First-principles data

| formula | case | method | remark | result |
|---|---|---|---|---|
| cubic zinc-blende Al₀.₆₇Sc₀.₃₃N with 4.17% of the cations substituted by Ca and 4.17% by Hf | no applied stress, one SQS realization with cell contents Al₂₈Sc₁₆Hf₂Ca₂N₄₈ | PBEsol | not checked against measurements | a 4.588 Å |
| non-crystalline In–Ga–Zn oxide with [In]:[Ga]:[Zn] = 1:2:1 | O atom (bonded to 2 Ga and 2 Zn; 2.86 Å from the defect) at an O vacancy holding one H (charge -1; as H on metal; the missing O was bonded to 1 In and 2 Ga; nearest metals Ga at 1.9 Å, In at 2.0 Å, Ga at 2.5 Å, Zn at 2.7 Å and In at 3.1 Å) | HSE06 on r²SCAN geometries | such values missed their lab check; a learned potential made the glass; metals trap two of the electrons, and in HSE06 such forms are almost never as stable as charge +1; includes a lasting rearrangement of the glass | oxygen-17 quadrupolar coupling C_Q -1.34 MHz |